First-principles data

Formula & System & Functional & Remark & ν̃_harm [1/cm] \\
\hline
amorphous Si3N4 with 4.3 F and 4.3 NH per nm² & band of the N-H stretch of hydrogen-bonded NH bonded to two Si (one mode per cell), 1.2 nm² cell & rev-vdW-DF2 & such values missed their lab check in r2SCAN+rVV10; one small patch, and a learned potential made the glass & 3395 \\